Simulation summary

With r²SCAN+rVV10, we obtain for Rb2BaCrI6 (P-1) a density of 4.48 g/cc, an energy above the lowest-energy combination of other phases of 21 meV/atom and a cohesive energy E_c of 3.11 eV atom⁻¹. Calculations on EuPtH3 (Pm-3m) with DFT-r2SCAN yield a density of 10.65 g/cc, a cohesive energy E_c of 3.61 eV atom⁻¹ and a DOS at E_F of 0.17 per eV per atom. With DFT-r2SCAN, we obtain for Na2LiAlF6 (Fm-3m) a density of 3.06 g/cc and a cohesive energy E_c of 4.67 eV atom⁻¹. With r²SCAN+rVV10, we obtain for CaHgO2 (R-3m) a density of 6.68 g/cc and a cohesive energy E_c of 4.12 eV atom⁻¹. Calculations on HgBF4 (P-6m2) with DFT-r2SCAN yield a density of 4.77 g/cc and a cohesive energy E_c of 4.17 eV atom⁻¹. With DFT-PBE, we obtain for Pb2SbF7 (C2/c) a density of 6.14 g/cc, an energy above the lowest-energy combination of other phases of 4 meV/atom and a cohesive energy E_c of 4.02 eV atom⁻¹. With DFT-r2SCAN, we obtain for Sm2Mg5Ni2Cd (P4/m) a density of 5.09 g/cc, an energy above the lowest-energy combination of other phases of 30 meV/atom and a DOS at E_F of 0.60 per eV per atom. Calculations on spinel Lu2CdSe4 with r²SCAN+rVV10 yield a density of 6.80 g/cc, an energy above the lowest-energy combination of other phases of -5 meV/atom and a cohesive energy E_c of 4.75 eV atom⁻¹. Experimentally, it has a density of 6.7 g/cm³ (spinel). Calculations on CuTaS3 (Cmcm) with DFT-r2SCAN yield a density of 6.83 g/cc, an energy above the lowest-energy combination of other phases of 107 meV/atom, a cohesive energy E_c of 4.96 eV atom⁻¹ and a DOS at E_F of 0.06 per eV per atom. With r²SCAN+U, we obtain for AgMnO3 (R-3) a density of 6.25 g/cc, an energy above the lowest-energy combination of other phases of 57 meV/atom and a DOS at E_F of 0.46 per eV per atom. With r²SCAN+rVV10, we obtain for Co2SiSe3 (P21) a density of 6.90 g/cc, an energy above the lowest-energy combination of other phases of 126 meV/atom, a cohesive energy E_c of 4.11 eV atom⁻¹ and a DOS at E_F of 0.03 per eV per atom. With r²SCAN+rVV10, we obtain for Be2VO4H (P-3m1) a density of 3.70 g/cc, an energy above the lowest-energy combination of other phases of 54 meV/atom and a cohesive energy E_c of 5.82 eV atom⁻¹. Calculations on Rb3CuO3 (Cmcm) with DFT-r2SCAN yield a density of 4.07 g/cc, an energy above the lowest-energy combination of other phases of 24 meV/atom and a cohesive energy E_c of 3.22 eV atom⁻¹. Calculations on Ca5Ir9Si4 (R-3m) with DFT-r2SCAN yield a density of 11.15 g/cc, an energy above the lowest-energy combination of other phases of 44 meV/atom, a cohesive energy E_c of 5.95 eV atom⁻¹ and a DOS at E_F of 0.36 per eV per atom. Calculations on RbAu (Cmcm) with DFT-PBE yield a density of 6.19 g/cc, an energy above the lowest-energy combination of other phases of -39 meV/atom and a cohesive energy E_c of 2.21 eV atom⁻¹. Experimentally, RbAu (CsCl type, Pm-3m) has a density of 6.78 g/cm³. Calculations on La2CAs (I-42d) with DFT-r2SCAN yield a density of 6.50 g/cc, an energy above the lowest-energy combination of other phases of 20 meV/atom, a cohesive energy E_c of 5.63 eV atom⁻¹ and a DOS at E_F of 0.25 per eV per atom. With r²SCAN+rVV10, we obtain for Cs4CoH6 (Im-3m) a density of 3.31 g/cc, an energy above the lowest-energy combination of other phases of 73 meV/atom, a cohesive energy E_c of 2.23 eV atom⁻¹ and a DOS at E_F of 0.18 per eV per atom. Calculations on Sr3LaMn2O8 (Amm2) with r²SCAN+U yield a density of 5.73 g/cc, an energy above the lowest-energy combination of other phases of -12 meV/atom and a DOS at E_F of 0.05 per eV per atom. With DFT-r2SCAN, we obtain for Ir2Cu5Al8 (P4/mmm) a density of 7.42 g/cc, an energy above the lowest-energy combination of other phases of 85 meV/atom, a cohesive energy E_c of 4.58 eV atom⁻¹ and a DOS at E_F of 0.27 per eV per atom. With DFT-r2SCAN, we obtain for Ga4P5H3 (P1) a density of 3.44 g/cc and a cohesive energy E_c of 3.25 eV atom⁻¹. With DFT-PBE, we obtain for Tl3BiCl6 (P42/mmc) a density of 5.10 g/cc, an energy above the lowest-energy combination of other phases of -23 meV/atom and a cohesive energy E_c of 2.79 eV atom⁻¹. With r²SCAN+U+rVV10, we obtain for KMnO2 (P21/m) a density of 3.99 g/cc. With r²SCAN+U, we obtain for Mn9O10 (P2) a density of 4.22 g/cc and an energy above the lowest-energy combination of other phases of 147 meV/atom. With DFT-r2SCAN, we obtain for Y4NiPbSb3 (Immm) a density of 6.64 g/cc, an energy above the lowest-energy combination of other phases of 41 meV/atom, a cohesive energy E_c of 4.58 eV atom⁻¹ and a DOS at E_F of 0.44 per eV per atom.